DFT results

r2SCAN with HSE06 band edges gives the point defect Si_Sb in double perovskite Ba₂ScSbO₆ (remark: further charges may be stable) a transition level above valence band (0/-1) of 1.34 eV and a transition level below conduction band (0/-1) of 4.00 eV.
HSE06 predicts that Mg on Sc's site next to Si on Sc's site in cubic Sc2O3 (space group Ia-3) has a binding energy (positive if they attract) (Mg_Sc(0) + Si_Sc(+1) → Mg_Sc–Si_Sc(+1)) of 0.61 eV, a binding energy (positive if they attract) (Mg_Sc(-1) + Si_Sc(+1) → Mg_Sc–Si_Sc(0)) of 0.27 eV and a binding energy (positive if they attract) (Mg_Sc(-1) + Si_Sc(-1) → Mg_Sc–Si_Sc(-2)) of -0.07 eV.
r²SCAN gives the KNaPrNbO₅ (1 0 1) surface (space group P4/nmm) (terminated by Na over 2 O, from the bulk band edges) (remark: 4f levels left out) an ionization energy of 4.45 eV.
r2SCAN+rVV10 with HSE06 band edges gives the point defect Al_Be in α-BeI₂ (in equilibrium with the host's decomposition products) a formation energy with Fermi level at valence band top (charge +1) of -1.35 eV, a formation energy with Fermi level at valence band top (charge 0) of 1.58 eV and a formation energy with Fermi level at valence band top (charge -1) of 4.72 eV.